DFT results

Crystal  Symmetry  Method  Result
Nb5Ag  Cmmm  r2SCAN  distance between nearest niobium atoms 2.78 Å; dNN(Nb–Ag) 2.89 Å
Mg3Ir2Ag  P4/mmm  r2SCAN  dNN(Mg–Ir) 2.65 Å; dNN(Mg–Ag) 2.85 Å